Computed values

Crystal & Symmetry & System & Functional & Remark & Result \\
\hline
TiSi & Pnma & interstitial Ir & r2SCAN & not checked against measurements & dissolution energy of Ir, referenced to bulk Ir 3.05 eV \\
Au & Fm$\bar{3}$m & F interstitial defect, ground-state configuration, F adjacent to 4 Au, F$_2$ gas as the F reservoir & PBEsol on rescaled r2SCAN geometries & not checked against measurements & energy of solution ΔE$_{sol}$ (ZPE not included) 0.44 eV; ZPE-corrected solution energy (ZPE from r2SCAN) 0.46 eV \\
molybdenum phosphide (MoP) & P$\bar{6}$m2 & Re interstitial defect & RPBE on r2SCAN geometries & not checked against measurements & dissolution energy of Re, referenced to bulk Re 7.15 eV \\
nickel silicide (Ni$_2$Si) & Pnma & substitutional In on the Si site & optB86b-vdW on r2SCAN geometries & not checked against measurements & heat of solution of indium (references: bulk In and bulk Si) 1.78 eV \\
tantalum boride (TaB$_2$) & P6/mmm & Sn interstitial defect & RPBE on r2SCAN geometries & not checked against measurements; it pushes an atom of B off its site & dissolution energy of Sn, referenced to bulk Sn 12.96 eV \\
interstitially incorporated Ta in amorphous Ir$_{45}$Ta$_{55}$ & - & relaxation started from the biggest holes in the network, averaged over sites & RPBE on r2SCAN geometries & not checked against measurements; a learned potential made the glass & E$_{sol}$ (ref. bulk Ta) 0.46 eV \\
ZrB2 & P6/mmm & Fe on B's site, rich limits set by the pure elements or spontaneous vacancies, ignoring other compounds & optB86b-vdW on r2SCAN geometries & not checked against measurements; may not be converged with the cell's size & solution energy of Fe under Zr-rich conditions, relative to bulk Fe 2.37 eV; solution energy of Fe under B-rich conditions, relative to bulk Fe 3.95 eV \\
tantalum nitride (Ta$_4$N$_5$) & I4/m & Mn interstitial defect & RPBE on r2SCAN geometries & not checked against measurements & dissolution energy of Mn, referenced to bulk Mn 1.83 eV \\